When S on N's site next to a vacancy of Ga in wurtzite GaN [P63mc] (charge +1, spin 3/2, about C3v symmetry, nucleus: Ga with 4 N at 1.93 to 1.94 Å, 1.94 Å from the atom with the most spin, mean of 3 alike) is calculated with DD-PBE0 on HSE06 geometries (remark: the ground state is unsure), the ⁶⁹Ga quadrupole coupling constant is 10.7 MHz and the local spin population from Voronoi analysis is 0.000 electrons.